PtAgCu2Al6 (space group P3m1); LDA; ΔHf: -0.36 eV per atom
TiSnPtSe6 (space group P3m1); r²SCAN+rVV10 (remark: doubtful: it includes the strain energy of another functional's geometry); ΔHf: -0.71 eV per atom
W4CoP (space group P4/mcc); LAK (remark: doubtful: it includes the strain energy of another functional's geometry); ΔHf: 0.02 eV per atom
MgIn2SnAs4 (space group Aem2); HSE06; ΔHf: -0.38 eV per atom